r2SCAN predicts that Ni6ZnB2 (space group Immm) has a cell volume per atom of 10 Å^3/atom.